{"compound": "interstitial H in a non-crystalline In-Sn-Zn mixed oxide (In:Sn:Zn = 1:1:1 by moles of metal)", "system": "mean over O sites bonded to 1 Sn + 2 Zn", "method": "r²SCAN", "remark": "a learned potential made the glass; not checked against measurements", "site energy relative to the O-site mean in charge state +1 [eV]": -0.40}
{"compound": "interstitial H in amorphous In-Ga-Sn-Zn oxide (In:Ga:Sn:Zn = 2:1:1:2)", "system": "mean over O sites bonded to 1 Ga + 3 Zn", "method": "r²SCAN", "remark": "a learned potential made the glass; not checked against measurements", "site energy relative to the O-site mean in charge state +1 [eV]": 0.16}
{"compound": "interstitial H in a non-crystalline In-Al-Zn mixed oxide (In:Al:Zn = 3:1:2 by moles of metal)", "system": "mean over O sites bonded to 2 In + 1 Al + 1 Zn", "method": "r²SCAN", "remark": "a learned potential made the glass; not checked against measurements", "site energy relative to the O-site mean in charge state +1 [eV]": 0.26}